Task: estimate the r2SCAN result for P trapped at a vacancy of Si in VSi2 (vanadium disilicide) (space group P6_222) (P adjacent to 5 V and 9 Si).
Answer: nearest P–V separation 2.45 Å, nearest P–Si separation 2.48 Å and distance from P to the nearest ideal Si lattice site (vacant) 0.04 Å